When thermal atomic layer deposition of Ir on Ir(111) using IrCl(CO)3 and 1,3-cyclohexadiene (doses: 10 Pa for 2 s then 100 Pa for 10 s, with 5 s purges, chd: 1,3-cyclohexadiene) is calculated with a mean-field microkinetic model on r2SCAN+rVV10//rev-vdW-DF2 (worse than guessing on published processes) (remark: this model missed its lab check; the model has no sink for the precursor's carbon, so any that stays limits growth; no growth of Ir; that may be false, as this functional puts deposition too far uphill), the net Ir atom uptake per ALD cycle at 200 °C is 0.087 atoms/nm².
When the IrCl(CO)3/SiH3N(CH3)2 thermal ALD process for IrSi on Si-terminated IrSi(011) (b < a < c) (doses: 10 Pa for 2 s then 100 Pa for 10 s, with 5 s purges) is calculated with a mean-field microkinetic model on optB88-vdW//rev-vdW-DF2 (worse than guessing on published processes) (remark: this model missed its lab check; growth from the precursor alone may be false; the model has no sink for the precursor's carbon, so any that stays limits growth; some by-products' volatility is assumed; self-limited growth, off the film's composition, with solid C favoured), the net Ir atom uptake per ALD cycle at 200 °C is 2.5 atoms/nm², the net Si atom uptake per ALD cycle at 200 °C is 4.2 atoms/nm², the net Ir atom uptake per ALD cycle at 300 °C is 7.8 atoms/nm² and the net Si atom uptake per ALD cycle at 300 °C is 13 atoms/nm².